compound	case	method	remark	result
AlMe2Cl adsorbed on hydroxylated α-Al2O3(1-102), with 4.1 terminal OH and 4.1 bridging OH per nm²	non-dissociative adsorption, θ = 0.82 nm⁻²	rev-vdW-DF2//r²SCAN+rVV10	not checked against measurements; counts from the monomer, though the vapour can be largely dimers	adsorption energy, negative when adsorption is favourable -2.08 eV
aqueous conversion of [Cu(NH2OH)(H2O)5]²⁺ (octahedral, doublet, ligand bound by 1 amine N, protonated at O on N) to [Cu(NH2OH)(H2O)4]²⁺ (square pyramidal, doublet, ligand bound by 1 amine N, protonated at O on N)	balanced by liquid water; ligand, in any protonation state: hydroxylamine	ωB97M-V/SMD//B3LYP-D4 with no outer waters	not checked against measurements	Gibbs energy change under standard-state conditions at 25 °C 7.2 kJ/mol
clean Ru(0001)	CF3C2H4SH adsorbed, 1.01 nm² surface unit cell, gas-phase pressure of 10 Pa	transition-state theory on rev-vdW-DF2//r²SCAN+rVV10	this method missed its lab check on desorption	log10 of the equilibrium fractional coverage by the intact molecule at 250 °C, ignoring reactions 0.0
reaction Mo(N(CH3)2)N* + H* → MoN* + HN(CH3)2* on Mo/N-terminated β-Mo2N(001)	-	RPBE//rev-vdW-DF2	this method puts whole depositions too far uphill	ΔrE for separately adsorbed species 0.77 eV
α-cristobalite SiO2(101) with 4.9 F per nm²	etch step (*O)2SiF2 + COF2(g) → (*O)SiF3 + *OCOF (COF2 breaking the Si-O back bond; once the site has reacted with 1 HF), 1.63 nm² cell	r²SCAN+rVV10	charges from the smooth valence density	Bader effective charge of the reacting Si atom at the reaction's saddle point 3.29 e; Bader effective charge of the reacting O atom at the reaction's saddle point -1.41 e; Bader effective charge of the reacting C atom at the reaction's saddle point 2.24 e; Bader effective charge of the reacting F atom at the reaction's saddle point -0.67 e
V_O–2H complex near the interface of a-HfO2 on a-In3GaZn2O8	distance from interface 1 into the amorphous HfO2: 0.1 Å	HSE	one site in one model; shallow levels aren't counted; the passivant doesn't stay bonded at the defect; a nearby site is lower; a lower state of another sort isn't counted	most stable charge state over the full EF range of the a-In3GaZn2O8 bandgap 4 e
the gas-phase dissociative ionization e⁻ + WOF4(AsH3) → WOF3(AsH3) + F⁺ + 2 e⁻	-	ωB97M-V//ωB97X-D3(BJ)	not checked against measurements	thermochemical threshold at 0 K 22.48 eV
intermediate in the aqueous cleavage of the Sc-O bond of ScF2(H2O)-OSc(OH)2(H2O) (a cluster model of Sc2O3) by HF with H3O⁺	3 further explicit waters, etchant at 1 mol/L, its parts already together, a path on which the metal first binds the new group; at this point: with the bond whole and a new group other than water on the metal	B3LYP-D4/C-PCM	-	Sc–O distance to the leaving group 2.095 Å